DFT results

compound  symmetry  case  theory  formation enthalpy [eV/atom]
MnSiTi  Pnma  -  r²SCAN  -0.65
O5PtZn3  Pmma  spin polarization neglected  r²SCAN  -1.31
Fe5GeZr  Cmcm  -  r²SCAN  -0.05
Mn4O10Si  P-42_1m  -  r²SCAN  -2.17
O7Ta2Ti  Pnna  -  r²SCAN+rVV10  -3.17
CuF  I4/mmm  -  r²SCAN  -1.09
N2Sc4Zr  P3m1  -  r²SCAN  -1.24
Ta3AgSi  Cm  -  r²SCAN  -0.30
AlAs2GaSZn  Imm2  -  HSE  -0.63
SrAgBi  Pnma  -  r²SCAN+rVV10  -0.71
CuLaSSe  Pmmn  -  r²SCAN  -1.57
AgN2Nb  R-3m  -  r²SCAN  -0.49